First-principles data

non-crystalline InGaZnO4, O atom (bonded to 1 In, 1 Ga and 1 Zn; to 1 In, 1 Ga and 2 Zn without the defect; 3.81 Å from the defect) at interstitial H (charge -1; as a hydroxyl; nearest metals Zn at 2.3 Å, Ga at 2.4 Å, Zn at 2.6 Å, Ga at 2.7 Å and Zn at 2.7 Å) by r²SCAN (remark: not checked against measurements; a learned potential made the glass; the structure isn't a minimum in HSE06; it may ionize in a larger cell; metals trap two of the electrons, and in HSE06 such forms are almost never as stable as charge +1; includes a lasting rearrangement of the glass; without the cell's charged background, about 0.2 eV higher per unit of positive charge; with the core hole its sign may differ) => ΔEB(O 1s, initial state) with respect to the pristine-film O average 0.15 eV, initial-state contribution to the O 1s binding energy shift, referenced to the same atom with no defect present -0.45 eV
reaction cyclo[C(CF3)CHC(CF3)OSiO]* → SiOC(CF3)(CHC(CF3)(O))* on Ir(211) by rev-vdW-DF2 (remark: this method missed its lab check) => Ea from the adsorbed reactant 0.52 eV